First-principles data

| Compound | Space group | Method | Calculated bandgap energy [eV] |
|---|---|---|---|
| KLiCdO2 | C2/m | hybrid DFT (HSE06) | 2.80 |